Simulation summary

1. aqueous [Ba(C3H2O4)(H2O)6], distorted dodecahedral, singlet, ligand bound by 2 carboxyl O; ligand, in any protonation state: malonate: B3LYP-D4/C-PCM with no outer waters shortest bond length from Ba to the ligand's carboxyl O 2.712 Å, longest bond length from Ba to the ligand's carboxyl O 2.890 Å, shortest bond length from Ba to water 2.798 Å, longest bond length from Ba to water 2.899 Å